DFT results

Task: estimate the PBEsol result for Au$_{6}$Ag$_{2}$In (001) (C2/m) (8.2 Å thin film).
Answer: average DOS within approximately ±0.2 eV of the Fermi level 0.331 states/eV per atom